Computed values

Cd3ZnSe4 (P-43m); r2SCAN and r2SCAN+rVV10; high-frequency dielectric constant: 6.53; ε0 − ε∞: 3.31; refractive index (RI): 2.56; Δn: 0.000; normal-incidence reflectance below the band gap: 0.191; electronic part of the polarisability (αel): 33.2 Å³ per formula unit
K2Co(SeO3)2 (C2/m); HSE; high-frequency dielectric constant: 3.03; refractive index (RI): 1.74; Δn: 0.204; normal-incidence reflectance below the band gap: 0.073; electronic part of the polarisability (αel): 15.7 Å³ per formula unit
SrGeTeO6 (P312); r²SCAN; high-frequency dielectric constant: 3.22; ε0 − ε∞: 5.81; refractive index (RI): 1.79; Δn: 0.155; normal-incidence reflectance below the band gap: 0.081; electronic part of the polarisability (αel): 12.3 Å³ per formula unit
La2O2(SeO3) (Pc); HSE; high-frequency dielectric constant: 3.48; refractive index (RI): 1.86; Δn: 0.044; normal-incidence reflectance below the band gap: 0.091; electronic part of the polarisability (αel): 14.6 Å³ per formula unit
Rh(SO4)F (P-1); HSE; high-frequency dielectric constant: 3.72; refractive index (RI): 1.93; Δn: 0.100; normal-incidence reflectance below the band gap: 0.100; electronic part of the polarisability (αel): 9.28 Å³ per formula unit
TlGaCl4 (Pnma); HSE; high-frequency dielectric constant: 3.07; refractive index (RI): 1.75; Δn: 0.052; normal-incidence reflectance below the band gap: 0.074; electronic part of the polarisability (αel): 16.6 Å³ per formula unit
Ba2Sc2O5 (C2/c); r²SCAN; high-frequency dielectric constant: 3.70; ε0 − ε∞: 12.7; refractive index (RI): 1.92; Δn: 0.075; normal-incidence reflectance below the band gap: 0.100; electronic part of the polarisability (αel): 17.9 Å³ per formula unit
guanidinium tribromocadmate (C2/c); r2SCAN and r2SCAN+rVV10; high-frequency dielectric constant: 3.08; refractive index (RI): 1.76; Δn: 0.128; normal-incidence reflectance below the band gap: 0.075; electronic part of the polarisability (αel): 20.4 Å³ per formula unit; maximum polar LO phonon wavenumber: 3650 cm^-1
Ba2Lu2O5 (Ima2); HSE; high-frequency dielectric constant: 3.55; refractive index (RI): 1.88; Δn: 0.007; normal-incidence reflectance below the band gap: 0.094; electronic part of the polarisability (αel): 17.6 Å³ per formula unit
barium hexafluoroiridate(IV) (R-3); HSE; high-frequency dielectric constant: 2.60; refractive index (RI): 1.61; Δn: 0.062; normal-incidence reflectance below the band gap: 0.055; electronic part of the polarisability (αel): 9.49 Å³ per formula unit
TiSnGeO6 (P-31c); HSE; high-frequency dielectric constant: 4.56; refractive index (RI): 2.13; Δn: 0.143; normal-incidence reflectance below the band gap: 0.131; electronic part of the polarisability (αel): 12.2 Å³ per formula unit
Sr6CaHf(BO3)6 (R-3); r²SCAN; high-frequency dielectric constant: 3.04; ε0 − ε∞: 8.62; refractive index (RI): 1.74; Δn: 0.022; normal-incidence reflectance below the band gap: 0.073; electronic part of the polarisability (αel): 39.2 Å³ per formula unit
W2MoSe6 (P3m1); r2SCAN and r2SCAN+rVV10; high-frequency dielectric constant: 11.5; ε0 − ε∞: 0.18; refractive index (RI): 3.39; Δn: 1.437; normal-incidence reflectance below the band gap: 0.297; electronic part of the polarisability (αel): 35.6 Å³ per formula unit
CdI2-type silicon disulfide; HSE; high-frequency dielectric constant: 6.03; refractive index (RI): 2.46; Δn: 0.582; normal-incidence reflectance below the band gap: 0.177; electronic part of the polarisability (αel): 8.22 Å³ per formula unit
BaFeCr2O8 (C2/m); HSE; high-frequency dielectric constant: 5.09; refractive index (RI): 2.26; Δn: 0.868; normal-incidence reflectance below the band gap: 0.149; electronic part of the polarisability (αel): 25.1 Å³ per formula unit
CaRhF6 (R-3); PBEsol+U; high-frequency dielectric constant: 2.62; ε0 − ε∞: 2.98; refractive index (RI): 1.62; Δn: 0.031; normal-incidence reflectance below the band gap: 0.056; electronic part of the polarisability (αel): 10.1 Å³ per formula unit